Calculated properties

We ran r2SCAN meta-GGA on rocksalt-derived Mg2NbN3 (C2/m, #12) and found that its net moment is 0.00 μB per atom. When BaMgH4 (Cmcm, #63) is calculated with r²SCAN+rVV10, the net moment is 0.00 μB per atom. When Sc2GeI2 (R-3m) is calculated with r²SCAN+rVV10, the net moment is 0.00 μB per atom. When Ta6CuGe (Pm-3) is calculated with r2SCAN meta-GGA, the net moment is 0.00 μB per atom. When KC2N2 (Immm, #71) is calculated with HSE06+D3, the net moment is 0.00 μB per atom. We ran r2SCAN meta-GGA on MgPt2Al4 (R-3m, #166) and found that its net moment is 0.00 μB per atom. We ran r²SCAN+rVV10 on KAuBr2 (I-42m, #121) and found that its net moment is 0.00 μB per atom. We ran r2SCAN meta-GGA on Na4Sn3O8 (P4_132, #213) and found that its net moment is 0.00 μB per atom. We ran r²SCAN+rVV10 on NaW3Se9 (P1, #1) and found that its net moment is 0.00 μB per atom. When LiCaN (Pnma, #62) is calculated with optB86b-vdW, the net moment is 0.00 μB per atom. When PbPdO2 (Imma) is calculated with r2SCAN meta-GGA, the net moment is 0.00 μB per atom. When RbNbO3 (Pbcm, #57) is calculated with r2SCAN meta-GGA, the net moment is 0.00 μB per atom.